Computed values

According to TASK, Si6As8Se3 (P31m) has a calculated band gap Eg of 0.9 eV.

According to r2SCAN+U, Cr2 Nb1 O14 Sb1 Y4 (C2/m) has a volumetric mass density of 5.64 g/cm3 and an energy relative to the most stable decomposition products of 34 meV per atom.

According to r2SCAN+D3, Bi2 Rh1 (Fm-3m) has a volumetric mass density of 11.79 g/cm3, an energy relative to the most stable decomposition products of 92 meV per atom and an electronic DOS g(EF) of 0.57 per eV per atom. Measurements on Bi2 Rh1 (arsenopyrite, P21/c) find a density of 11.79 g/cm³ (298 K).

At the Boltzmann equation in PET-MAD, on a structure that the potential relaxed and DFT didn't level, Sr3HgHf2ZrTiO12 (P1) (temperature: 300) shows a coherence fraction κC/κL at room temperature (MLIP, BTE) of 44.56 %, a τ_4ph⁻¹/τ_tot⁻¹ for heat-carrying phonons at room temperature (machine-learned potential, Boltzmann equation) of 11.2 %, a MLIP-BTE mean free path Λ50 at 50% thermal conductivity accumulation at room temperature of 2.0 nm, a κph(300 K) along a from Boltzmann transport with a machine-learned force field of 1.56 W/(m K), a κL along b at room temperature (BTE, MLIP) of 1.57 W/(m K) and a lattice thermal conductivity κL in the c direction at room temperature from the phonon BTE with a machine learning interatomic potential of 1.60 W/(m K).

At the r2SCAN+rVV10 level, In4 N3 O1 (I-42m) shows a magnetic moment per atom of 0.0 μ_B/atom.

According to HSE06, KLi2P9 (P1) has a magnetic moment per atom of 0.0 μ_B/atom.

At the r2SCAN level, Cu1 In2 P1 S2 (I-4m2) shows a volumetric mass density of 4.73 g/cm3, an energy relative to the most stable decomposition products of 16 meV per atom and a cohesive energy of 3.53 eV/atom.

According to r2SCAN+rVV10, Po2 Sb1 Te2 (12-35) (R-3m) has a surface formation energy of 0.3 J/m².

At the r2SCAN+rVV10 level, Al1 Co1 Cr1 Fe1 O12 Tb4 (010) (P-1) shows a surface formation energy of 1.9 J/m².

At the r2SCAN level, HfB (hafnium monoboride) (Cmcm) shows a calculated band gap Eg of 0.0 eV. In experiments on HfB (cubic, Fm-3m), the band gap is 0 eV (a metal, no gap).

According to r2SCAN+rVV10, spinel sodium tungstate has an incompressibility of 65 GPa.

According to PBEsol, orthorhombic rhenium dioxide has a resistivity of a square wire of width 8 nm at room temperature, including spin-orbit coupling of 40.1 uOhm cm.

According to r2SCAN, Na1 Pb5 Pd3 (P6/mmm) has a volumetric mass density of 9.90 g/cm3, an energy relative to the most stable decomposition products of 76 meV per atom, a cohesive energy of 3.26 eV/atom and an electronic DOS g(EF) of 0.51 per eV per atom.

According to rev-vdW-DF2, Ta3 Te4 (P63/m) has an E_form of -0.3 eV/atom.

According to r2SCAN, RbPbF3 (R3c) has a clamped-ion permittivity ε∞ computed with the r2SCAN functional of 2.64.

According to r2SCAN+U, Ca3 La1 O12 Ta1 V2 W1 (P21) has an E_form of -3.1 eV/atom.

According to r2SCAN+U, Cu2 Ge1 Na4 O8 Ti1 (P-1) (remark: the magnetic order is undecided) has a maximum local magnetic moment of 0.69 μ_B, a saturation magnetization of 0.14 T and a FM stabilisation energy against the most favourable competing order of 0.0 meV per magnetic atom.

At the r2SCANh level, Li1 Mo1 Nb1 O6 (R3) shows a calculated band gap Eg of 4.5 eV.

At the r2SCAN level, Cu4 S5 Se1 Si2 (Cm) shows an E_form of -0.5 eV/atom.

At the r2SCAN+rVV10 level, As2 Ga1 Ge1 K1 (R3m) shows a volumetric mass density of 4.40 g/cm3, an energy relative to the most stable decomposition products of 17 meV per atom and a cohesive energy of 3.26 eV/atom.

According to r2SCAN+rVV10, Be4 Te5 Zn1 (312) (I-4) has a surface formation energy of 0.6 J/m².

According to r2SCAN, K1 Sb1 Sn1 (P63mc) (temperature: 300) has a largest principal value of the r2SCAN BTE lattice thermal conductivity tensor at room temperature of 2.68 W/(m K), an isotropic average of the lattice thermal conductivity tensor at room temperature without isotopic disorder (phonon Boltzmann equation, r2SCAN meta-GGA) of 2.26 W/(m K), a four-phonon scattering fraction for heat-carrying modes at room temperature from the Boltzmann transport equation with r2SCAN of 17.0 %, a MFP below which phonons contribute 50% of κ_lat at room temperature (r²SCAN, BTE) of 33.6 nm, an aa component of the lattice thermal conductivity tensor at room temperature (BTE with r2SCAN force constants) of 2.68 W/(m K) and a b-axis lattice thermal conductivity at room temperature from the Boltzmann transport equation with r2SCAN of 2.68 W/(m K).

According to r2SCAN, the (110) surface of Mn5SiB2 (I4/mcm) has a surface formation energy of 2.4 J/m².

According to r2SCAN, Co1 Ga2 Ge1 Ni2 (P212121) has a volumetric mass density of 8.79 g/cm3, an energy relative to the most stable decomposition products of 40 meV per atom, a cohesive energy of 4.20 eV/atom and an electronic DOS g(EF) of 0.29 per eV per atom.

At the r2SCAN level, Cu1 Si1 Ta1 (Pnma) shows an E_form of -0.4 eV/atom.

At the r2SCAN+U level, VOF (I4/m) shows a G-modulus of 31 GPa and a Young's modulus (Y) of 85 GPa.

According to r2SCAN, Mg6 O8 Si1 (Fm-3m) has a volumetric mass density of 3.50 g/cm3, an energy relative to the most stable decomposition products of 45 meV per atom and a cohesive energy of 5.49 eV/atom.

At the r2SCAN level, In1 Zn2 (10-11) (P63/mmc) shows a surface formation energy of 0.5 J/m².

According to r2SCAN+rVV10, Ag2 Sn1 Te3 (Cmc21) has an E_form of -0.1 eV/atom.

At the r2SCAN level, AlSiC2 (P-4m2) shows a magnetic moment per atom of 0.0 μ_B/atom.

At the r2SCAN+rVV10 level, Ba2 Pd1 Rb6 (P-3m1) shows an incompressibility of 5 GPa.

According to r2SCAN, Ag (silver) (Pnnm) (temperature: 300, phases: crystal) has a crystal volume V at room temperature from ab initio MD of 17.77 A^3/atom.